First-principles data

compound, space group, functional, enthalpy of formation [eV/atom]
Mg5N2S2, "R-3m, rhombohedral", r2SCAN, -1.1